formula  symmetry  method  remark  (ħω_p,a)² [eV²]  (ħω_p,c)² [eV²]
AlB2-type VB₂  P6/mmm, #191  r²SCAN  not checked against measurements  33.7  46.6
tetragonal CaNiN  P4₂/mmc, #131  RPBE  not checked against measurements  21.6  0.542